Simulation summary

crystal, space group, case, theory, d(Ga–N) of the most stretched bond at shear strain γ = 0% [Å], d(Ga–N) of the most stretched bond at shear strain γ = 1.4% [Å], d(Ga–N) of the most stretched bond at shear strain γ = 3.5% [Å], d(Ga–N) of the most stretched bond at shear strain γ = 7% [Å], d(Ga–N) of the most stretched bond at shear strain γ = 10.5% [Å], d(Ga–N) of the most stretched bond at shear strain γ = 14% [Å]
GaN, "P63mc, #186", "wurtzite, (11-20)[0001] shear, all other stress components relaxed", DFT-r2SCAN, 1.949, 1.951, 1.955, 1.963, 1.973, 1.986